Calculated properties

Al replacing Ti at the (113) twin boundary in C54-phase TiSi<sub>2</sub>, Γ = 1/0.72 atoms/nm², orthorhombic axes labelled so that a < b < c / GGA-PBEsol (remark: not checked against measurements) / E<sub>seg</sub>,min (from a substitutional site in bulk TiSi<sub>2</sub>, negative if bound): -1.33 eV
B substituting for Si at the coincidence interface of C54 TiSi2(001) with two sheets of graphene, one solute atom per 0.59 nm², matched at 1:4 surface cells, rotated by 0.1°, graphene strained by -2.8% and -3.4%, with a the shortest axis and c the longest / rev-vdW-DF2 (remark: not checked against measurements; an idealized interface, with no sites tried inside the graphene) / E<sub>seg</sub>,min (from a substitutional site in bulk TiSi<sub>2</sub>, negative if bound): -1.21 eV